{"compound": "ZrSc2SiP2S12", "space_group": "No. 2", "method": "r2SCAN+rVV10", "ΔHf [eV atom⁻¹]": -1.1}
{"compound": "GeTeSe", "space_group": "No. 14", "method": "r2SCAN+rVV10", "ΔHf [eV atom⁻¹]": -0.2}
{"compound": "barium platinum oxide BaPt2O5", "space_group": "No. 187", "method": "r2SCAN", "ΔHf [eV atom⁻¹]": -1.3}
{"compound": "MnHfF6", "space_group": "Fm-3m", "method": "r2SCAN", "ΔHf [eV atom⁻¹]": -3.6}
{"compound": "Nb3Ge5", "space_group": "P-421m", "method": "r2SCAN", "ΔHf [eV atom⁻¹]": -0.3}
{"compound": "scandium manganese cobalt silicide Sc4MnCo6Si", "space_group": "No. 164", "method": "r2SCAN+rVV10", "ΔHf [eV atom⁻¹]": -0.4}
{"compound": "MgNb2RuSe6", "space_group": "C2/m", "method": "r2SCAN+rVV10", "ΔHf [eV atom⁻¹]": -0.9}
{"compound": "La-Co-Ga compound La5CoGa2", "space_group": "No. 55", "method": "r2SCAN", "ΔHf [eV atom⁻¹]": -0.4}
{"compound": "WSeF2", "space_group": "No. 58", "method": "r2SCAN+U+rVV10", "ΔHf [eV atom⁻¹]": -1.7}
{"compound": "copper hafnium oxide CuHf2O5", "space_group": "No. 2", "method": "r2SCAN", "ΔHf [eV atom⁻¹]": -2.8}
{"compound": "zirconium tantalum nitride ZrTa2N2", "space_group": "No. 194", "method": "PBEsol", "ΔHf [eV atom⁻¹]": -1.3}
{"compound": "Cr5Nb2W2O18", "space_group": "P-421m", "method": "r2SCAN+U", "ΔHf [eV atom⁻¹]": -2.5}
{"compound": "tin carbide Sn5C", "space_group": "No. 2", "method": "r2SCAN", "ΔHf [eV atom⁻¹]": 0.4}
{"compound": "chromium manganese silicide Cr3MnSi4", "space_group": "No. 146", "method": "r2SCAN", "ΔHf [eV atom⁻¹]": -0.2}
{"compound": "molybdenum gallium silicide MoGaSi2", "space_group": "No. 136", "method": "r2SCAN", "ΔHf [eV atom⁻¹]": 0.0}
{"compound": "CaMnO(AsO4)", "space_group": "C2/c", "method": "r2SCAN", "ΔHf [eV atom⁻¹]": -2.2}
{"compound": "Mg-Mn-Pd compound MgMn2Pd3", "space_group": "No. 67", "method": "r2SCAN", "ΔHf [eV atom⁻¹]": -0.6}
{"compound": "In2TeSe5", "space_group": "No. 2", "method": "r2SCAN+rVV10", "ΔHf [eV atom⁻¹]": -0.4}
{"compound": "nickel boride NiB3", "space_group": "No. 200", "method": "r2SCAN", "ΔHf [eV atom⁻¹]": -0.1}
{"compound": "Mn2BiAs", "space_group": "Pnma", "method": "r2SCAN", "ΔHf [eV atom⁻¹]": -0.2}
{"compound": "barium mercury tin telluride BaHgSnTe4", "space_group": "No. 40", "system": "nonmagnetic calculation", "method": "r2SCAN+rVV10", "ΔHf [eV atom⁻¹]": -0.7}
{"compound": "potassium manganese hydride K2MnH4", "space_group": "No. 62", "method": "r2SCAN", "ΔHf [eV atom⁻¹]": -0.2}
{"compound": "CaFe2C4O12", "space_group": "No. 2", "method": "r2SCAN", "ΔHf [eV atom⁻¹]": -1.7}
{"compound": "barium chromium titanium oxide BaCr2TiO6", "space_group": "No. 63", "method": "r2SCAN+U", "ΔHf [eV atom⁻¹]": -2.9}